Simulation summary

Task: estimate the LDA + Kubo-Greenwood on PBEsol geometries result for randomly placed Hf atoms on Rh sites in Rh in Fm-3m (2.9 per 100 lattice sites, atoms at rest, averaged over directions).
Answer: ρ_0 8.5 μΩ cm and specific residual resistivity of the defects ρ_0/c 2.9 μΩ cm per % of sites